Calculated properties

cubic NaBaScWO$_{6}$ in F$\bar{4}$3m was studied in BLYP, where its E$_{f}$ equals -3.04 eV per atom.

PoTe3Se8 in C2 was studied in HSE06+D3(BJ), where its E$_{f}$ equals -0.02 eV per atom.

trigonal MgScCu$_{2}$Ga$_{2}$ intermetallic in P$\bar{3}$m1 was studied in PET-OMAD-S (machine-learned potential), where its E$_{f}$ equals -0.39 eV per atom.

La4Y2O9 in P-3m1 was studied in MACE-MPA-0 (machine-learned potential), where its E$_{f}$ equals -3.59 eV per atom.